amorphous InGaZnO4 (cooled at 3 K/ps), O atom (neighbours Zn at 1.97 Å (which has 4 O), Zn at 2.13 Å (5 O), In at 2.18 Å (6 O), In at 2.21 Å (5 O)), defect-free, quenched sample 8 / r²SCAN ΔSCF (remark: not checked against measurements; a learned potential made the glass) / oxygen 1s core-level binding energy minus its mean value in the film without defects 0.15 eV